Computed values

1. the reaction Ru(C2H5)Cp(CO)2(g) + 2 H2(g) → Ru(s) + 7/2 C2H4(g) + 2 CO(g): ωB97M(2) with measured sublimation enthalpies (remark: the same calculation in ωB97M-V missed its lab check) reaction enthalpy at 298 K 2.30 eV
2. overall ALD reaction Mo(PF3)6(g) + 18 HCOOH(g) → Mo(s) + 18 CO2(g) + 6 PH3(g) + 18 HF(g): ωB97M(2) with measured sublimation enthalpies (remark: the same calculation in ωB97M-V missed its lab check) reaction enthalpy at 298 K 8.81 eV
3. the reaction Rh(CH2CHCH2)3(g) + 3/2 CH3CH(CH3)OH(g) → Rh(s) + 3/2 CH3C(CH3)O(g) + 3 CH3CHCH2(g): ωB97M(2) with measured sublimation enthalpies (remark: the same calculation in ωB97M-V missed its lab check) reaction enthalpy at 298 K -0.84 eV
4. reaction Ir(EtCp)(cod)(g) + 81/2 H2O2(g) → Ir(s) + 15 CO2(g) + 51 H2O(g), cod: 1,5-cyclooctadiene: ωB97M-V with measured sublimation enthalpies (remark: this method missed its lab check) reaction enthalpy at 298 K -131.67 eV